Sr5Ta3SbO15 (P3m1) by MACE-MPA-0 (machine-learned potential) (remark: doubtful: the cell and its end members may not have kept one structure) → mixing energy relative to Sr₅Ta₄O₁₅ and Sr₅Sb₄O₁₅ in the P3̄m1 structure 1.055 meV atom⁻¹